Calculated properties

Formula	Space group	Theory	Magnetic moment [μB/atom]
RhFe7Mn4Si4	P-43m	DFT (PBEsol)	0.8